First-principles data

Within DFT-r2SCAN, Ni2PtFe2Mn (No. 99) (remark: not the ground state; doubtful: it includes the strain energy of another functional's geometry) is found to have a ΔEf of -0.19 eV atom⁻¹.
Within DFT-HSE06, Ag4SiGeS6 (No. 4) is found to have a ΔEf of -0.39 eV atom⁻¹.
Within PET-OMat-S (machine-learned potential), Sn2AuCu5 (No. 38) is found to have a ΔEf of -0.01 eV atom⁻¹.
Within DFT-HSE06, CoTi3Zr3SeS (No. 174) is found to have a ΔEf of -0.81 eV atom⁻¹.
HfB12 (No. 225) was studied in TM, where its ΔEf equals -0.21 eV atom⁻¹.
Ag3Ca3As2P (No. 189) was studied in revTPSS, where its ΔEf equals -0.79 eV atom⁻¹.
Within DFT-r2SCAN, La4SrSe5 (No. 139) is found to have a ΔEf of -2.27 eV atom⁻¹.
Within DFT-PBEsol, Ag2AuPt (No. 166) is found to have a ΔEf of -0.04 eV atom⁻¹.
Within N12, Ga3PtSr3Ge2 (No. 189) (remark: doubtful: it includes the strain energy of another functional's geometry) is found to have a ΔEf of -0.51 eV atom⁻¹.
Ag7Pd2 (No. 189) was studied in LAK (remark: doubtful: it includes the strain energy of another functional's geometry), where its ΔEf equals 0.02 eV atom⁻¹.
Within DFT-PBEsol, CuAu3 (No. 194) is found to have a ΔEf of -0.02 eV atom⁻¹. Measurements on CuAu3 (phase not stated) find a formation enthalpy of -16.1 kJ/mol (298 K).
Hf5Nb4C6 (P1) was studied in DFT-r2SCAN (remark: doubtful: it includes the strain energy of another functional's geometry), where its ΔEf equals -0.87 eV atom⁻¹.
Within TM, Au4Pd5Mg4 (No. 12) (remark: doubtful: it includes the strain energy of another functional's geometry) is found to have a ΔEf of -0.46 eV atom⁻¹.
Within MACE-MPA-0 (machine-learned potential), YFeB (P4/nmm) is found to have a ΔEf of -0.38 eV atom⁻¹.
A 2D sheet of Ge3Te4 (No. 166) (1 monolayer) was studied in DFT-HSE06 (remark: doubtful: it includes the strain energy of another functional's geometry), where its ΔEf equals 0.00 eV atom⁻¹.
Rh2Ta (No. 141) was studied in PET-OMat-S (machine-learned potential), where its ΔEf equals -0.59 eV atom⁻¹.